First-principles data

r²SCAN gives the 180° domain wall on (010) in polar orthorhombic (Pca21) HfO2 (with the tetragonal pattern reversed and the polar layers in register, which is locally Pbca, strained across the polar axis by -3% along a and 0% along b) (remark: not checked against measurements; a lower form on the path isn't counted) a wall energy of -52.4 mJ/m² and a barrier for the whole wall to move one step (with oxygen crossing the cation plane) of 254.8 mJ/m². HSE06 on r2SCAN+rVV10 geometries predicts that the 180-degree domain wall lying in (010) in ferroelectric Pca21 ZrO$_{2}$ (with the tetragonal pattern kept and the polar layers in register, at -2% biaxial strain across the polar axis) (remark: not checked against measurements) has a wall energy of 302.9 mJ/m² and a barrier for the whole wall to move one step (with oxygen staying in its cation tetrahedron) of 32.6 mJ/m². r2SCAN on r2SCAN+rVV10 geometries gives wurtzite Al$_{0.574}$Zn$_{0.213}$Hf$_{0.213}$N, 180° domain wall, (10-10) wall plane (the zigzag inversion boundary IDB*, one random arrangement of 216 sites) (remark: not checked against measurements) a wall energy of 195 mJ/m² and a mean barrier for the wall to move one step, held flat of 285 mJ/m². HSE06 on r2SCAN+rVV10 geometries predicts that the 180-degree domain wall lying in (010) in ferroelectric Pca21 Hf$_{0.5}$Zr$_{0.5}$O$_{2}$ (with the tetragonal pattern reversed and the polar layers in register, which is locally Pbca, cations ordered in planes that alternate along c, at -3% biaxial strain across the polar axis) (remark: not checked against measurements) has a wall energy of -71 mJ/m² and a barrier for the whole wall to move one step (with oxygen crossing the cation plane) of 197.9 mJ/m².